Simulation summary

crystal, space group, system, functional, remark, result
BiLiO6Sc2, "R3, #146", (0001) plane strained biaxially by -0.75%, BEEF-vdW, doubtful, hole mass (harmonic mean over directions) 2.199 m_e
Be3PbS4, "P-43m, #215", -, PBEsol+D3(BJ), -, hole mass (harmonic mean over directions) 0.541 m_e
YGaI2Cl2, P-1, +2% biaxial strain in the (001) plane, r2SCAN+rVV10, doubtful, hole mass (harmonic mean over directions) 0.820 m_e
Ga2S3Te2, "C2/m, #12", -, TASK, -, hole mass (harmonic mean over directions) 0.279 m_e
La2YCu3O6, C2/m, +3% biaxial strain in the (001) plane, DFT-PBEsol, doubtful, hole mass (harmonic mean over directions) 1.856 m_e
halite (ClNa), -, (110) plane strained biaxially by +0.75%, DFT (r2SCAN), -, "hole mass (harmonic mean over directions) 1.372 m_e; energy relative to the unstrained cell 0.083 meV/atom; mean in-plane stress, positive in tension 0.273 GPa"
RbCrSe2, R-3m, -, DFT-PBEsol, -, hole mass (harmonic mean over directions) 1.706 m_e; shear modulus (Hill average) 28.87 GPa; Young's modulus (Hill average) 72.44 GPa; elastic constant C11 93.40 GPa; elastic constant C12 25.84 GPa; elastic constant C13 29.77 GPa
orthorhombic GeN2Zn, -, uniaxial [100] strain of +2.25%, DFT (r2SCAN), -, "hole mass (harmonic mean over directions) 0.585 m_e; energy relative to the unstrained cell 4.758 meV/atom; uniaxial stress, positive in tension 6.182 GPa"
S2Se3, "Cc, #9", -, rev-vdW-DF2, -, hole mass (harmonic mean over directions) 1.374 m_e
CH3F2NOS, "P-1, #2", under 0.5 GPa pressure, r2SCAN+D3(BJ), doubtful, hole mass (harmonic mean over directions) 5.975 m_e
C6H3Cl3, C2/c, "-2.4% biaxial strain in the (001) plane, other dimensions held", rVV10, -, "hole mass (harmonic mean over directions) 1.654 m_e; energy relative to the unstrained cell 2.060 meV/atom; mean in-plane stress, positive in tension -1.102 GPa"
CdZn4S2Se3, R3m, -, optPBE-vdW, -, hole mass (harmonic mean over directions) 0.261 m_e
AlLiO6PbSn, "R3, #146", -, SCAN, doubtful, hole mass (harmonic mean over directions) 2.264 m_e
CuGaO6Si2, "R3, #146", under 10 GPa pressure, DFT-PBEsol, doubtful, hole mass (harmonic mean over directions) 3.963 m_e
Cd3SSe4Sn2, "R3m, #160", -, DFT (r2SCAN), -, hole mass (harmonic mean over directions) 0.899 m_e
R-Nb2O5, C2/m, -1% biaxial strain in the (010) plane, LAK, -, hole mass (harmonic mean over directions) 1.937 m_e
Al2BeN4Si, "I-42m, #121", -, MS1, doubtful, hole mass (harmonic mean over directions) 0.719 m_e
S2SeTeZn4, "Pm, #6", (001) plane strained biaxially by -1.6%, DFT (LDA), -, hole mass (harmonic mean over directions) 0.272 m_e
C28H30O2S2, P-1, at 3 GPa, TASK, -, hole mass (harmonic mean over directions) 1.638 m_e
Ca2I6Sn, "R-3m, #166", -, rev-vdW-DF2, doubtful, hole mass (harmonic mean over directions) 1.970 m_e
half-Heusler GeNiTi, -, "+2.4% [111] uniaxial strain, lateral dimensions fixed", DFT (r2SCAN), -, "hole mass (harmonic mean over directions) 0.792 m_e; energy relative to the unstrained cell 7.559 meV/atom; uniaxial stress, positive in tension 6.665 GPa"
Rh4S3Sb4Se, "R3, #146", -, DFT (r2SCAN), -, hole mass (harmonic mean over directions) 0.404 m_e
C10H4Br2N4S4, "P2_1/c, #14", under 1 GPa pressure, rVV10, -, hole mass (harmonic mean over directions) 1.103 m_e
Ba2UNiO6, Fm-3m, -, PBEsol+U, doubtful, hole mass (harmonic mean over directions) 1.343 m_e
C3H12AlN, R3m, at 2 GPa, r2SCAN+D3(BJ)-ATM, doubtful, hole mass (harmonic mean over directions) 2.957 m_e
Mg4HgPbSe4Te2, Cm, +1.5% biaxial strain in the (010) plane, DFT-PBEsol, -, "hole mass (harmonic mean over directions) 0.801 m_e; energy relative to the unstrained cell 1.544 meV/atom; mean in-plane stress, positive in tension 0.575 GPa"
Cs2O2Pb, "P-1, #2", -, DFT (r2SCAN), -, hole mass (harmonic mean over directions) 2.248 m_e
Na2SnBrI3, I4mm, -, DFT-PBEsol, -, hole mass (harmonic mean over directions) 0.113 m_e
C10H22, P-1, at 1 GPa, BEEF-vdW, doubtful, hole mass (harmonic mean over directions) 1.471 m_e
Ag3F7Zr, "R3m, #160", -, DFT (r2SCAN), doubtful, hole mass (harmonic mean over directions) 8.747 m_e
Ga4Al3InAs6Sb2, Cm, -, DFT (r2SCAN), -, hole mass (harmonic mean over directions) 0.156 m_e
C4H8N10O8, "P-1, #2", (001) plane strained biaxially by -1.5%, DFT (r2SCAN), doubtful, hole mass (harmonic mean over directions) 7.398 m_e